At the r²SCAN level, orthorhombic Be2Ge3O8 (Pmn21) shows a bulk modulus of 233 GPa.

At the r²SCAN level, Li10Ca9La6Mg4Au16Te15 (P4/mmm) shows a bulk modulus of 49 GPa.

According to r²SCAN, monoclinic Be2Ge5N8 (P21/m) has a bulk modulus of 170 GPa.

At the r²SCAN level, triclinic Cu4Si2SeS5 (P1) shows a bulk modulus of 84 GPa.